Computed values

[r²SCAN on r²SCAN+rVV10 geometries] t-HfO2 (112) slab in vacuum (P42/nmc, 8 cation layers), H2O adsorbed on both surfaces at 4 per 36 Å² each, indexed to lattice parameters 3.6, 3.6 and 5.2 Å (remark: not checked against measurements; it may have no barrier to the lower form; only metastable): energy relative to the bulk monoclinic (P21/c) phase and free H2O at 0 K = -30.1 meV per cation